Computed values

[TM] CaAg₂S₂(112̄0) slab [P3̄m1, trigonal], thickness t = 4.1 Å: E_vac − E_VBM = 4.72 eV